We ran r2SCAN meta-GGA on ZrBa$_3$O$_5$ in C2/c, monoclinic and found that its magnetic moment per atom is 0.0 μB/atom. We ran r2SCAN+U on Mn$_2$MgF$_6$ in R3, rhombohedral and found that its magnetic moment per atom is 0.0 μB/atom. When IrSbAs in P21/c is calculated with r2SCAN meta-GGA, the magnetic moment per atom is 0.0 μB/atom. When Li2NiIn in F-43m is calculated with r2SCAN meta-GGA, the magnetic moment per atom is 0.0 μB/atom.